First-principles data

crystal, case, theory, remark, result
amorphous phase of In-Ga-Zn-O with 1:1:4 cation stoichiometry, "Zn atom (bonded to 4 O; 3.65 Å from the defect) at interstitial H (charge -1; as H on metal; nearest metals Zn at 1.7 Å, Zn at 1.7 Å, In at 2.8 Å, Ga at 3.0 Å and Zn at 3.4 Å)", LAK on r2SCAN geometries, "such values missed their lab check; a learned potential made the glass; usually not the lowest form at this charge; the sign means little, as η is near 1", QCC C_Q for Zn-67 -16.1 MHz
a Si dangling bond (backed by three O) near the interface of SiO2 on Si0.5Ge0.5(001) strained to Si, "3.6 Å into the amorphous SiO2 from interface 2, total charge +1, reaction: Si-H + H on an anion → bare Si + H2", HISS, one path at one site in one model; the same calculation in HSE06 missed its lab check, "relative IS energy (reference: neutral dangling bond alone + H2 gas + hole at Ev of Si0.5Ge0.5) -0.42 eV; saddle-point energy referenced to the lone neutral dangling bond, a free H2 molecule and a hole at the Si0.5Ge0.5 VBM 0.45 eV; energy of the final state with respect to the bare neutral dangling bond, a free H2 molecule and a hole at the Si0.5Ge0.5 valence band maximum 0.02 eV"
"SiMe3Cl adsorbed on aminated monoclinic HfO2(001), with 3.8 bridging NH2 and 3.8 bridging OH per nm²", "coverage 0.95 per nm², reacted: split into SiC3H9 (on N) and Cl (on Hf), 1 Si-Cl bond opened", HSE06-D3//r2SCAN+rVV10, "not checked against measurements; the surface is metastable, as it has a lower form; other products may be lower", "reaction energy for chemisorption from the gas, with reaction at the surface (negative = exothermic) -1.26 eV"
adsorbed CCCC on Ni/Si-terminated NiSi(111), -, rev-vdW-DF2, -, "Bader charge on the adsorbate (net) -3.67 e; adsorbate-induced work function change, one adsorbate per 1.16 nm² 0.12 eV; highest harmonic wavenumber of the adsorbate 1323 cm^-1"